Computed values

KCdN3O6 (R3), neutral N monovacancy, 33-atom supercell, elemental reference states by r2SCAN meta-GGA -> energy of formation 1.3 eV